Computed values

At the DFT (LDA) level, Pb2ZrTiO6 (Pmm2, No. 25) (+0.75% biaxial strain parallel to (010)) shows a volume of 13.3 Å³ per atom.

At the DFT-PBEsol level, Cu12Sn3Sb (Pmm2, No. 25) shows a volume of 13.9 Å³ per atom.